compound  space group  system  method  remark  result
Mn<sub>2</sub>Sb  P4/nmm, #129  -  PET-OMat-S (machine-learned potential)  not the ground state  lowest optical phonon at the zone centre (negative if imaginary) 80.38 cm⁻¹
Hf8Rh2AgAu  I4/mmm  -  DFT-LDA  -  density of states within about 0.4 eV of the Fermi level 0.635 states/eV per atom
MgZnSe<sub>2</sub>  R3m, #160  (0001) in-plane biaxial strain of -3.6%  r2SCAN meta-GGA  -  lattice constant a 3.952 Å; lattice constant c 20.66 Å; density 4.414 g/cm³; mean distance to the nearest neighbour 2.453 Å; shortest distance from Mg to its first shell of neighbours 2.495 Å; longest distance from Mg to its first shell of neighbours 2.567 Å
ScZnIn<sub>2</sub>  P4/mmm, #123  -  PET-OMat-S (machine-learned potential)  -  lowest optical phonon at the zone centre (negative if imaginary) 79.39 cm⁻¹
PdAu  C2/m, #12  -  PBEsol+DMFT  -  largest lasting moment of a d shell in the paramagnet 0.033 μB; largest instantaneous moment of a d shell 0.640 μB; mass enhancement of the quasiparticles 1.056
SnSeS<sub>4</sub>  P2/m, #10  -  rVV10  -  lowest optical phonon at the zone centre (negative if imaginary) -47.96 cm⁻¹
CdHgZn<sub>2</sub>S<sub>4</sub>  Cm, #8  -  MACE-MPA-0+D3(BJ) (machine-learned potential)  -  shear modulus (Hill average) 20.42 GPa; Young's modulus (Hill average) 55.62 GPa; Poisson's ratio (Hill average) 0.362; longitudinal speed of sound in a polycrystal 4.220 km/s; transverse speed of sound in a polycrystal 1.961 km/s; elastic Debye temperature 233.4 K
Y<sub>2</sub>BiSbS<sub>6</sub>  Pm, #6  -  DD-r2SCANH  -  calculated band gap 1.6 eV